Crystal  Space group  Theory  Shear modulus of elasticity [GPa]  Tensile modulus [GPa]
TaFe2B2  #65  r²SCAN+rVV10  170  410
Rh4Ge  #65  r²SCAN  76  203